Computed values

low-density non-crystalline InGaZnO4 (mass density 5.24 g/cm³), O atom (neighbours Ga at 1.91 Å (which has 4 O), Zn at 1.92 Å (4 O), Ga at 1.94 Å (4 O), Zn at 2.43 Å (4 O); 2.71 Å from the defect) at an O vacancy (charge +2; the missing O was bonded to 2 In and 2 Zn; nearest metals In at 2.0 Å, Zn at 2.2 Å, Zn at 2.3 Å, Ga at 3.4 Å and Ga at 3.8 Å) by r2SCAN with a full core hole (remark: such values missed their lab check; a learned potential made the glass; includes a lasting rearrangement of the glass) → O K-edge NEXAFS onset shift referenced to the same atom without the defect -0.03 eV, E_centroid(with defect) − E_centroid(without defect) for the same atom's O K-edge absorption -0.11 eV